Computed values

Crystal; Symmetry; Case; Theory; Calculated smallest direct gap [eV]
TlRbH2; P4/mmm; in the CsRbH2 lattice; HSE06; 1.623